Calculations on a neutral In vacancy (site 6 of 6) in In6GaAlN8 (Cm) (32-atom cell, from the pure elements) with r2SCAN+D3(BJ)-ATM (remark: doubtful: it includes the strain energy of another functional's geometry) yield an energy of formation of 6.5 eV.

Calculations on a neutral Zn vacancy (14-fold site) in Pd₄Zn₂GaSn (P4/mmm, no. 123) (32 atoms/cell) with DFT-HSE06 yield a density of states N(E) averaged over approximately EF ± 0.4 eV of 0.299 states/eV per atom.

With DFT-HSE06, we obtain for TiRu₄Ge₃(100) (I4/mmm, no. 139) (d_slab = 10.6 Å) (remark: doubtful) a density of states N(E) averaged over approximately EF ± 0.2 eV of 0.352 states/eV per atom.

Calculations on Zr₂TaS₅Te (Cm, no. 8) with rev-vdW-DF2 (remark: doubtful: it includes the strain energy of another functional's geometry) yield a formation energy from the elements of -1.4 eV/atom.

With PBEsol+DMFT, we obtain for NiCu₄ (I4/m, no. 87) a largest long-lived d-shell local moment in the paramagnetic state of 0.131 μB, a max. d-shell μ_inst of 0.959 μB and a quasiparticle mass enhancement of 1.344.

Calculations on W incorporated on the Mo sublattice (next to 4 Mo and 12 Ru) in Ti₃Mo₃Ru₇ (R3m, no. 160) (1 out of 12) with r2SCAN-L yield a density of states N(E) averaged over approximately EF ± 0.4 eV of 1.189 states/eV per atom.

Calculations on Li incorporated on the Se sublattice (site 1 of 2) in 2H ε-GaSe (1 out of 16) with rVV10 (remark: doubtful: the moment doesn't fit the electron count, so bands are partly filled on this k-mesh) yield a total spin moment per cell of 0.778 μB and a maximum spin magnetic moment on a single atom of 0.061 μB.

Calculations on InGa3AlP5 (Cm) with DFT-PBEsol (remark: doubtful) yield an effective mass of electrons of 0.37 m0.

Calculations on AgSbS(100) (Pnma, no. 62) (d_slab = 18.5 Å) with DFT (LDA) yield an E_vac − E_VBM of 4.9 eV.

Calculations on ZrAuGa(11-20) (P-6m2, no. 187) (d_slab = 8.7 Å) with HISS (remark: doubtful: it includes the strain energy of another functional's geometry) yield a surface energy per unit area of 1.9 J/m².

With DFT-r2SCAN, we obtain for a neutral interstitial H atom in Ti₄CrCN₄ (R-3m, no. 166) (40-atom cell, chemical potentials of the pure elements) an energy of formation of 1.7 eV.

Calculations on IrPt₃Sb₈(0001) (R-3, no. 148) (d_slab = 11.2 Å) with vdW-DF2 (remark: doubtful) yield a density of states N(E) averaged over approximately EF ± 0.2 eV of 0.501 states/eV per atom.

With DFT-PBEsol, we obtain for Pd₅Se₄(010) (P2₁/c, no. 14) (d_slab = 4.6 Å) a density of states N(E) averaged over approximately EF ± 0.2 eV of 0.853 states/eV per atom.

With HSE12, we obtain for N substituting for O in antiperovskite Rb3AuO (Pm-3m) (1 in 7) (remark: doubtful) a calculated widest DOS gap near the Fermi level EF of 0.719 eV.

Calculations on Ti₃TaNb₂Ru₆(10-10) (P-3m1, no. 164) (d_slab = 3.8 Å) with HISS yield an electron work function of 4.0 eV.

With PET-OMat-S (machine-learned potential), we obtain for RhAl₂(10-10) (P-62m, no. 189) (d_slab = 12.3 Å) a surface energy per unit area of 1.5 J/m².

Calculations on a neutral Ti vacancy in MgTiPd (P4/nmm, no. 129) (54 atoms/cell) with DFT-r2SCAN yield an average outward displacement of the defect's nearest neighbors of -0.034 Å and a maximum host-atom displacement Δr_max of 0.126 Å.

With DFT-HSE06, we obtain for Zr₄NiZn₃ (P4/mmm, no. 123) a calculated band gap of 0.0 eV.

Calculations on the (10-10) surface of HfNi3Ge2 (P63/mmc) (7.0 Å film) with GAM yield a density of states N(E) averaged over approximately EF ± 0.2 eV of 0.646 states/eV per atom.

With PBEsol+DMFT, we obtain for A15 Nb₃Pt (Pm-3n, no. 223) a largest long-lived d-shell local moment in the paramagnetic state of 0.149 μB and a max. d-shell μ_inst of 1.737 μB.

Calculations on the (11-20) surface of SrRuFeO6 (P312) (10.1 Å film) with DFT-HSE06 yield an E_vac − E_VBM of 7.0 eV.

Calculations on Cu₂HfS₂Se (C2/m, no. 12) with DFT-HSE06 yield a calculated smallest valence-to-conduction band gap at the same k-point of 1.877 eV.

Calculations on the (11-20) surface of BaMoF6 (R-3m) (11.2 Å film) with DFT-r2SCAN yield an electron affinity χ of 5.4 eV.

With DFT-PBEsol, we obtain for a neutral Te vacancy (site 3 of 3) in Pb4Cd2Se3Te3 (Cm) (36-atom cell, from the pure elements) an energy of formation of 1.8 eV.